Calculated properties

Within DFT (r2SCAN), Cu15Zn8GeS24 in P3m1 is found to have a bulk elastic modulus of 84 GPa.

Within DFT (r2SCAN), PbBiSbTe in R3m is found to have a bulk elastic modulus of 30 GPa.

Co3AlO6 in Pc was studied in DFT (r2SCAN), where its bulk elastic modulus equals 273 GPa.

AlSi₄C₄N in Cmc2₁ was studied in DFT (r2SCAN), where its bulk elastic modulus equals 224 GPa.